DFT results

At the r2SCAN level, cobalt aluminum indium germanide (Co4AlIn2Ge) in Pmmm (under biaxial strain of +4.5% in the (001) plane, other dimensions fixed) shows a net magnetization of 0.43 Bohr magnetons per atom. According to r2SCAN, YFe2Ge2 in I4/mmm (remark: doubtful: it relaxed to a cell whose proportions differ from the given one's by over 8%) has a net magnetization of 1.05 Bohr magnetons per atom. According to vdW-DF2, V4Se3S5 in Cm has a net magnetization of 0.28 Bohr magnetons per atom. According to AM05, intermetallic CoNiCu in P4mm has a net magnetization of 0.71 Bohr magnetons per atom. According to HSE06, nickel molybdenum fluoride (NiMoF6) in R-3 has a net magnetization of 0.00 Bohr magnetons per atom. At the LDA level, chromium tantalum arsenide (CrTaAs2) in P-3m1 shows a net magnetization of 0.00 Bohr magnetons per atom. At the PBEsol level, RhCu2 in Fd-3m shows a net magnetization of 0.18 Bohr magnetons per atom. According to HSEsol, intermetallic Ti2CuPd5 in I4/mmm (under biaxial strain of -2.4% in the (001) plane) has a net magnetization of 0.16 Bohr magnetons per atom.